| Compound | Symmetry | Method | Lattice parameter a [Å] | Unit cell dimension c [Å] | Mass density [g/cm³] | Mean nearest-neighbour distance [Å] |
|---|---|---|---|---|---|---|
| CaO₈Zn₇ | P3m1, trigonal | r²SCAN | 6.620 | 5.261 | 5.204 | 1.984 |